Computed values

compound	space group	system	theory	remark	result
nickel at the coincidence-lattice interface of molybdenum (110) with the nitrogen-terminated (0001) face of WC-type TaN	-	one impurity atom per 1.05 nm², near-coincidence match of 15:14 surface cells, in-plane rotation 0.4°, misfit accommodated by straining TaN 1.4% and -0.7%	DFT-PBEsol	the same calculation in r2SCAN missed its lab check; an idealized interface, with no sites tried inside the TaN; the fracture surfaces are metastable	Δ(2γ_int) per solute atom in the Rice-Wang model, solute on the Mo fracture surface (negative = embrittling) -0.81 eV
bare Si₀.₅Ge₀.₅(100) in the p(2×2) buckled-dimer reconstruction	-	etch step (*Ge)(*Si)(*SiI)GeI → (*Ge)(*Si)GeI2 + *Si (I moving from its neighbour; once the site has reacted with 1 I2), 1.22 nm² slab model	RPBE//r2SCAN+rVV10	not checked against measurements; one random arrangement of the alloy; other bonds change too; the product isn't quite the equation's	reaction energy 0.33 eV
elementary step Mo(CO)₆* → Mo(CO)₅* + CO* on the Si-terminated tetragonal MoSi₂(112) slab bearing 4.8 H per nm²	-	lateral cell area: 1.65 nm²	rev-vdW-DF2	-	breaking Mo-C bond distance at the TS 2.86 Å; imaginary frequency of the transition state (magnitude, rigid slab) 48 cm-1; Q_ads^TS (Bader, net) -1.09 e; ΔE_ZPE‡ for the forward reaction -0.04 eV
clean In₀.₅Ga₀.₅As(110)	-	etch step HCl(g) → Cl (on 1 In) + H (on 1 As) (HCl splitting its H-Cl bond, starting over In and As), 1.46 nm² slab model	HSE06-D3(BJ)//r2SCAN+rVV10	not checked against measurements; the alloy is an ordered stand-in	adsorption energy E_ads before reaction (negative = exothermic) -0.54 eV; energy of reaction (infinitely separated reactants to product) -1.15 eV; lowest-energy-product ΔE for the same dissociation, from separated reactants, bonding may differ from the equation -1.28 eV
uncovered Ru(101̄0) surface	-	etch step HF(g) → F (on 1 Ru) + H (on 3 Ru) (HF breaking its H-F bond), A = 0.92 nm² per surface cell	r2SCAN+rVV10	r2SCAN+rVV10's magnetism here may be an artefact	ΔZPE of activation from the adsorbed state -0.17 eV
(V_O + H) complex near the interface of a HfO₂/SiO₂ stack on a Si(001) substrate (model 2)	-	interface 1 (upper Si(001) against SiO₂) + 0.8 Å into a-SiO₂	TASK	one site in one model; a metastable level in HSE06; the passivant doesn't stay bonded at the defect; includes a wider rearrangement of the stack; the same calculation in HSE06 missed its lab check	(+1/0) charge transition level above the Si VBM 0.58 eV
the gas-phase dissociative electron attachment e⁻ + AlMe2(OSiMe3) → AlMe(OSiMe3)⁻ + CH3	-	-	CCSD(T)//ωB97X-D3(BJ)	not checked against measurements	thermochemical threshold E_th(0 K) 2.29 eV
monoclinic HfO2	P21/c	interstitial Rh, charge 0, spin 1/2, about C1 symmetry, nucleus: Hf with 7 O at 2.04 to 2.24 Å, 4.05 Å from the atom with the most spin	hybrid DFT (HSE06)	hardly checked against measurements for such a metal; this charge is never the stable one; the isotropic part lacks core polarization	¹⁷⁷Hf principal hyperfine coupling constant (smallest in magnitude) 5.25 MHz; ¹⁷⁷Hf HFC principal value A_ii (second largest in magnitude) 5.37 MHz; ¹⁷⁷Hf HFC principal value A_ii (greatest in magnitude) 7.70 MHz
the reaction N2* → 2 N* on Al/Ru-terminated RuAl(110)	-	-	RPBE//rev-vdW-DF2	not checked against measurements	ΔE_rxn (species adsorbed separately) -0.40 eV
Ag at the Ir(111)/α-quartz SiO₂(0001) coincidence interface with O-terminated SiO₂	-	one impurity atom per 0.83 nm², near-coincidence match of 13:4 surface cells, in-plane rotation 13.9°, misfit accommodated by straining SiO₂ -0.4% and -0.4%	DFT-PBEsol	not checked against measurements; an idealized interface, with no sites tried inside the SiO2; the partner has distorted	E_seg,min (from a bulk Ir substitutional site, negative if bound) -1.63 eV
the intermediate in the aqueous oxidation of the Si-H bond of SiH3-H by H2O2 with F⁻	-	3 further explicit waters, etchant at 1 mol/L, its parts already together, multistep oxidation; at this point: adduct	B3LYP-D4/C-PCM	-	distance between the central Si and the leaving H 1.496 Å; silicon–oxygen distance in the new bond 2.041 Å; bond angle between the newly attached and departing groups 79 degrees
initially bare diamond(100), with symmetric dimers (2×1), after adsorbing 7.9 O per nm²	-	removal of one surface atom as CO2(g), 1.01 nm² cell	RPBE//r2SCAN+rVV10	not checked against measurements; a rebuilt layer, which a real surface needn't reach; an upper bound; r2SCAN+rVV10's magnetism here may be an artefact	minimum removal energy over the sites sampled, any ligands coming from the surface 0.69 eV
In₂O₃ with an amorphous structure	-	O atom (bonded to 3 In; 2.83 Å from the defect) at interstitial H (charge -1; as a hydroxyl; nearest metals In at 2.5 Å, In at 2.6 Å, In at 2.8 Å, In at 2.9 Å and In at 3.0 Å)	HSE06 on r2SCAN geometries	such values missed their lab check; a learned potential made the glass; it may ionize in a larger cell; metals trap two of the electrons, and in HSE06 such forms are almost never as stable as charge +1; includes a lasting rearrangement of the glass	¹⁷O quadrupole coupling constant (C_Q) 4.05 MHz
hydroxyl-terminated hexagonal La₂O₃(0001) with a surface OH density of 10.0 nm⁻²	-	N atom (in C7H11HfN; bonded to 2 C and Hf; accepting 2 H bonds from O) of the adsorbed product of the step O-H* + O-Hf(C5H5)(NMe2)2* → (O)2Hf(C5H5)(NMe2)* + HNMe2 (earlier: HfCp(NMe2)3 binds at O-H and loses NMe2 as HNMe2), at a coverage of 0.83/nm²	PBEsol ΔSCF on r2SCAN+rVV10 geometries	not checked against measurements; one of several forms of this termination; the surface is metastable, as it has a lower form; the product may have lower forms; a little less sure, as it converged slowly	nitrogen 1s core-electron binding-energy shift relative to N bonded to 2 C and Hf in gaseous HfCp(NMe2)3, averaged over 3 such atoms -0.99 eV
PtAl	P2₁3	isolated 0.73 nm thick (100) slab, thickness 6 atomic layers, each face terminated by Al and Pt and cut 0.92 Å above the subsurface Al/Pt layer, ordered Cl adatoms on the top face only, areal density 4.2 nm⁻²	PBEsol on rescaled r2SCAN geometries	this method missed its lab check on elements' work functions	average work function of the top and bottom surfaces 5.14 eV
RuCp2 adsorbed on hydroxylated monoclinic ZrO2(-111), with 2.3 terminal OH, 2.3 bridging OH and 2.3 H2O per nm²	-	coverage 0.75 per nm², intact	RPBE-D3//r2SCAN+rVV10	not checked against measurements	ΔE_ads (negative means binding) -0.81 eV